First-principles data

With a mean-field microkinetic model on rev-vdW-DF2 (worse than guessing on published processes), we obtain for thermal ALD of MoSi2 on Si-terminated tetragonal MoSi2(112) from MoBr4, then SiH3Cl (doses: 10 Pa for 2 s then 100 Pa for 10 s, with 5 s purges) (remark: this model missed its lab check; growth from the precursor alone may be false; some by-products' volatility is assumed; no growth of MoSi2; that may be false, as this functional puts deposition too far uphill; not yet steady) a net number of Mo atoms deposited per unit area per cycle at 200 °C of 0.027 atoms/nm² and a net number of Si atoms deposited per unit area per cycle at 200 °C of -0.015 atoms/nm².

Calculations on thermal-mode ALD Mo on Mo(110) (precursor: MoCl$_4$, co-reactant: (CH$_3$)$_3$CNH$_2$) (doses: 10 Pa for 2 s then 100 Pa for 10 s, with 5 s purges) with a mean-field microkinetic model on optB88-vdW//rev-vdW-DF2 (worse than guessing on published processes) (remark: this model missed its lab check; no growth of Mo; that may be false, as this functional puts deposition too far uphill) yield a net number of Mo atoms deposited per unit area per cycle at 200 °C of 0.00 atoms/nm² and a net number of Mo atoms deposited per unit area per cycle at 300 °C of 0.00 atoms/nm².

With a mean-field microkinetic model on optB88-vdW//rev-vdW-DF2 (worse than guessing on published processes), we obtain for thermal-mode ALD of Mo$_3$Si, step 1 MoF$_6$, step 2 SiH$_2$I$_2$, on the Si-terminated Mo$_3$Si(110) growth surface (doses: 10 Pa for 2 s then 100 Pa for 10 s, with 5 s purges) (remark: this model missed its lab check; some by-products' volatility is assumed; saturation is unsure, as dense layers rebuild the surface; self-limited growth, off the film's composition) a net number of Mo atoms deposited per unit area per cycle at 100 °C of 1.7 atoms/nm² and a net number of Si atoms deposited per unit area per cycle at 100 °C of 3.4 atoms/nm².